DFT results

gas-phase elimination of an atomic fluorine anion from AlF(OH)₂⁻ to leave Al(OH)₂ by ωB97M-V//ωB97X-D3(BJ) (remark: not checked against measurements) => dissociation energy at 0 K 3.63 eV